First-principles data

crystal  symmetry  case  functional  ionization potential [eV]
Cu$_{2}$InBSe$_{4}$(110)  No. 82  terminated by Se over CuB, from the bulk band edges  r2SCAN meta-GGA  5.31